First-principles data

Co2BPSe6 in R3, compare: mixture; BEEF-vdW against the same mixture relaxed again (remark: relaxed again to a c axis 7% longer than its try's); BEEF-vdW energy relative to the mixture of competing phases -10 meV/atom
CuGe₂InP₄ in I4̄, compare: mixture; BEEF-vdW against the same mixture relaxed again; BEEF-vdW energy relative to the mixture of competing phases 2 meV/atom